Computed values

[DD-RSH-CAM] zinc-blende AlP (space group F-43m), Sb on P's site (remark: not converged with the cell's size): (+1/0) donor level above the valence band = 0.29 eV, (+1/0) donor level below the conduction band = 2.20 eV
[r2SCAN+rVV10] amorphous MoO3 with an OH density of 4.1 nm⁻², as a model of native Mo oxide, reaction O-H* + HfCl4 → O-HfCl3* + HCl at a full inhibitor layer of aniline (bound by aniline + OH* → C6H6N* + H2O; 2.7 per nm²), surface cell area 1.46 nm² (remark: not checked against measurements; a structure isn't fully relaxed; one patch of a glass that a learned potential made): reaction energy including product desorption, relative to the separated reactants = -0.68 eV
[r2SCAN+rVV10] lanthanum–gadolinium co-doped tetragonal Hf0.5Zr0.5O2 (P42/nmc), on 3.12% and 3.12% of cation sites respectively, with 1.56% of O sites vacant as compensation, zero stress, one Hf15Zr15LaGdO63 special quasirandom structure (SQS) (remark: the tetragonal cell is distorted, and is tetragonal only on average): density = 8.192 g cm⁻³
[r2SCAN+rVV10] 2×1-reconstructed Si0.5Ge0.5(100) surface, one H per dimer atom, after 0.8 H per square nanometre are replaced by Cl, 1.23 nm² supercell (remark: from a provisional projection; one random arrangement of the alloy): mean Cl-Si ICOHP for added Cl bonded to 1 Si = -6.98 eV, ICOBI bond index of the Cl–Si bonds, averaged over added Cl with Si coordination number 1 = 0.88
[hybrid DFT (HSE06)] monoclinic HfO2, interstitial C atom, N↑ − N↓ equivalent to 1 μB at q = -1 and 0 μB at q = -2, higher-lying local minimum at q = -1 (remark: one charge is never the lowest (negative U)): offset ΔQ of the potential energy curve minima for charge states -1 and -2 = 2.86 amu^½ Å, peak atomic displacement for the -1/-2 charge-state pair = 0.28 angstrom
[optB88-vdW//rev-vdW-DF2] decomposition of surface-bound SiCl3 to surface-bound SiCl2 and chlorine adatom on Ru(0001) (remark: the same calculation in rev-vdW-DF2 missed its lab check): activation energy from the adsorbed reactant = 0.15 eV
[TASK] a Ga dangling bond (backed by three N) near the interface of SiO2 on the polar faces of GaN, 0.6 Å into the GaN from interface 1, the Ga face, (0001), of GaN against SiO2 (remark: one site in one model; the same calculation in HSE06 failed its lab check on Si and SiC): effective U for charge state 0 = 0.92 eV
[rev-vdW-DF2] AlH(CH3)2Cl(ads) → AlH(CH3)Cl(ads) + CH3(ads) on mixed-terminated (Al/Ni) NiAl(110) (remark: this method missed its lab check; an earlier saddle may be higher): activation energy from the adsorbed reactant = 0.40 eV
[HSE06 ΔSCF on r2SCAN+rVV10 geometries] am-SiO2 with a surface concentration of 4.1 Si-CH3 moieties per nm², surface C atom (bonded to 3 H; 1.0 Å below the adsorbate-free surface's top heavy atom) beside reacted OH (bonded to the surface, from which CH3 came loose), adsorbed at a surface density of 0.69 × 10¹⁴ per cm² (remark: its lab check passed, but had no case like this; one small patch, and a learned potential made the glass; other products may be lower; less sure, as electrons probably drifted into a level that the hole pulls down; about the mean of a spin-split line): C 1s XPS peak position on a binding-energy scale zeroed at the adsorbate-free surface's vacuum level and calibrated with one measured line = 290.52 eV
[scalar-relativistic LDA] isolated neutral Ti–Te diatomic system, ΔE = E_pair − ΣE_atom, lowest electronic state identified (remark: not checked against measurements): interaction energy ΔE_int at 1.2 Å = 73.65 eV, interaction energy ΔE_int at 1.3 Å = 47.81 eV, interaction energy ΔE_int at 1.4 Å = 31.30 eV, interaction energy ΔE_int at 1.5 Å = 19.76 eV, interaction energy ΔE_int at 1.6 Å = 11.57 eV, interaction energy ΔE_int at 1.8 Å = 1.770 eV
[optB88-vdW//rev-vdW-DF2] SiClI_ad → SiCl_ad + I_ad on TiSi2(021) (C49 phase, Si termination, axes b > c > a) (remark: the same calculation in rev-vdW-DF2 missed its lab check; the saddle is mainly another motion than the bond's breaking): activation energy from the adsorbed reactant = 0.25 eV
[rev-vdW-DF2] cyclo-[CCHCHCHCH] on Al-terminated Al3Ta(110) (remark: this method missed its lab check): formation energy ΔE_f with respect to gaseous CH4 and H2 = 5.75 eV